{"formula": "Ag5GaAs", "sg": "P4/mmm", "xc": "rVV10", "near-Fermi-level density of states (DOS, window half-width ≈ 0.2 eV) [states/eV per atom]": 0.340}
{"formula": "Sr₂HfNiO₆", "sg": "P4/mmm, tetragonal", "case": "under biaxial strain of -2.25% in the (110) plane", "xc": "DFT-HSE06", "magnetic moment per atom [μ_B/atom]": 0.0}
{"formula": "CuAl₆", "sg": "C2/m, monoclinic", "xc": "DFT-r2SCAN", "shortest center-to-vertex distance in the Al coordination polyhedron [Å]": 2.584, "maximum first-shell bond length around aluminum [Å]": 2.850}
{"formula": "Hf2FePtSb2", "sg": "I-42d", "xc": "DFT-HSE06", "calculated lowest direct bandgap [eV]": 1.767}